| compound | space group | theory | result |
|---|---|---|---|
| tetragonal Ga8FeEr2 | P4/mmm | r²SCAN | volume 18 Å³ per atom |
| Cs2ZnBr4 | Pnma | r²SCAN+rVV10 | gap slope with pressure 44.9 meV/GPa; calculated gap slope with log volume -0.65 eV; calculated least direct gap slope with log volume -0.65 eV; hydrostatic bulk modulus 14.6 GPa |
| MgRhSn | P4/nmm | r²SCAN | shear modulus 28.8 GPa; Young's modulus 77.5 GPa; Poisson ratio 0.35; density 6.99 g/cm³; hydrostatic bulk modulus 83.2 GPa; universal anisotropy index 2.7 |
| triclinic In4Ba | P-1 | r²SCAN | electrons per atom (filled shells, Ba 5p) 5.9; band centre from the Fermi level (filled shells, Ba 5p) -14.14 eV; electrons per atom (filled shells, In 5s) 1.2; band centre from the Fermi level (filled shells, In 5s) -5.53 eV; electrons per atom (filled shells, In 5p) 2.2; band centre from the Fermi level (filled shells, In 5p) -2.76 eV |
| monoclinic nickel aluminate | Cm | r²SCAN+U | hole mass (along b) 10 m_e |
| BaDy2NiO5 | Immm | r²SCAN+U | mean electron effective mass 0.77 electron masses |
| monoclinic CsTh2P3O12 | C2/c | HSE | calculated band gap 6.9 eV |
| triclinic C9H15BN8 | P-1 | r²SCAN+rVV10 | bulk over shear modulus 2.69; longitudinal sound speed 3.81 km/s; transverse sound speed 1.90 km/s; mean sound speed 2.13 km/s; Debye temperature 303 K; minimum lattice thermal conductivity 0.96 W/(m K) |
| V5Zn2C3 | R-3m | r²SCAN | absorption of a small sphere in water (400 to 700 nm) 14 μm²/μm³; absorption of a small sphere in water (700 to 1350 nm) 4.3 μm²/μm³ |
| hexagonal Nb3C2P | P63/mmc | r²SCAN | shear modulus 154 GPa; Young's modulus 386 GPa; Poisson ratio 0.25; density 7.24 g/cm³; hydrostatic bulk modulus 257 GPa; universal anisotropy index 0.38 |
| tetragonal Sr4PSe2Cl | I4/mmm | r²SCAN+rVV10 | mean Bader charge (Sr) 1.49 e; mean Bader charge (P) -2.03 e; mean Bader charge (Se) -1.51 e; mean Bader charge (Cl) -0.89 e |
| Rb2Ag2VTe4 | C222 | r²SCAN+rVV10 | nearest neighbours (V–Te) 2.61 Å; nearest neighbours (Ag–Te) 2.77 Å; nearest neighbours (Rb–Te) 3.71 Å |